DFT results

Q: What does r2SCAN+rVV10 give for Pm-3m ScPt(110) on Pm-3m MgAg(110)?
A: The ideal work of separation is 2.45 J/m^2, the minimum distance across the interface d_min is 2.81 Å and the work function difference (ScPt minus MgAg) is -0.42 eV.

Task: estimate the r2SCAN+rVV10 result for hexagonal NbN (10-10) deposited on monoclinic ZnSiO3 (010) (remark: this method failed a lab check: work of separation).
Answer: ideal work of separation 0.71 J/m^2

Q: What does r2SCAN+rVV10 with HSE06 band edges give for the cubic GaP (111)B/GaSe (0001) [P-6m2] interface?
A: The band offset VBM(GaP) − VBM(GaSe) is 1.21 eV and the band offset CBM(GaP) − CBM(GaSe) is 1.64 eV.

Task: estimate the r2SCAN+rVV10 result for monoclinic Ta2Te3 (20-1) deposited on tetragonal MgH2 (101) (remark: this method failed a lab check: work of separation).
Answer: ideal work of separation 0.24 J/m^2

Q: What does r2SCAN+rVV10 give for cubic CoSi2 (111) deposited on trigonal SnSe2 (0001) (remark: this method failed a lab check: work of separation)?
A: The ideal work of separation is 1.21 J/m^2.

Task: estimate the r²SCAN result for SrSi on a Si (001) substrate, with Sc segregation.
Answer: interfacial energy 0.28 J/m^2

Task: estimate the r2SCAN+rVV10 result for rhombohedral Bi (0001) deposited on orthorhombic Bi2S3 (100) (remark: this method failed a lab check: work of separation).
Answer: ideal work of separation 0.31 J/m^2

Task: estimate the dielectric-dependent PBE0 result for amorphous Zn0.6Dy0.4O0.87N0.22 on Ge (remark: a learned potential made the glass; this method failed its lab check; 4f levels left out).
Answer: calculated dielectric film band gap (Eg) 3.134 eV

Task: estimate the r2SCAN+rVV10 result for hexagonal Co (10-10) deposited on hexagonal MnTe (10-12) (remark: this method failed a lab check: work of separation).
Answer: ideal work of separation 1.92 J/m^2

Q: What does r2SCAN with HSE06 band edges give for CoZn13 on an α-Ga2O3 (0001) substrate (remark: this method failed its lab check)?
A: The n-type Schottky barrier is 1.06 eV and the p-type Schottky barrier is 3.56 eV.

Q: What does r2SCAN+rVV10 give for Pd (001)/NaCl (110) (remark: this method failed a lab check: a work of adhesion's change between two substrates)?
A: The ideal work of separation is 0.74 J/m^2, the metal–substrate work of adhesion Wa (not exceeding 2σ_metal) is 0.74 J/m^2 and the Young–Dupré contact angle is 130 degrees.

Task: estimate the r2SCAN with HSE06 band edges result for TaSi on an amorphous ZrO2 substrate (remark: a learned potential made the glass; doubtful).
Answer: p-type Schottky barrier 3.85 eV